{"formula": "A-type lanthanum oxide", "case": "Ge–Y defect pair (Ge_La–Y_La), in the q = +1 charge state", "xc": "DFT-r2SCAN", "q_Bader(La) averaged over 2 atoms 3.6 Å from the defect center [e]": 2.12, "net atomic charge from Bader analysis for one O atom 4.1 Å from the center of the defect [e]": -1.45, "net atomic charge from Bader analysis for one O atom 4.4 Å from the center of the defect [e]": -1.40, "net atomic charge from Bader analysis for one O atom 5.0 Å from the center of the defect [e]": -1.36, "net atomic charge from Bader analysis for one O atom 5.2 Å from the center of the defect [e]": -1.40}